{"formula": "Fe₂MnNi₉", "sg": "P-3m1, trigonal", "case": "(0001) in-plane biaxial strain of -1.5%", "xc": "SevenNet-0 (machine-learned potential)", "strain energy [meV/atom]": 4.759, "average in-plane normal stress (+ tensile, − compressive) [GPa]": -4.798}